DFT results

Q: What does DFT-r2SCAN give for orthorhombic IrCr2SbO8 [Cmmm] (+1.5% uniaxial strain along [001], other dimensions held) (remark: doubtful)?
A: The net magnetic moment μ is 0.3 μB per atom.